mBJ run on perovskite LaInO3, Re atom occupying an In lattice site, 25% Re-doped finished: net spin moment of the cell = 2 μB, largest spin moment on one atom = 1.792 μB
DFT-r2SCAN run on tetragonal Mn2FeSi (No. 139), neutral Fe vacancy, supercell of 32 atoms (remark: doubtful: the cells may differ in a second way, such as a distortion that only some of them made, so their differences needn't come from the stated change) finished: net spin moment of the cell = 62.72 μB
r2SCAN+rVV10 run on monoclinic Zn3Ta2O8 (No. 15), H atom occupying an O lattice site (site 3 of 4), sublattice concentration 1/16 finished: net spin moment of the cell = 1 μB, largest spin moment on one atom = 0.204 μB
DFT-PBEsol run on rhombohedral Ca4IrO6 (No. 167), Fe atom occupying an Ir lattice site, sublattice concentration 1/4 finished: net spin moment of the cell = 5 μB, largest spin moment on one atom = 1.784 μB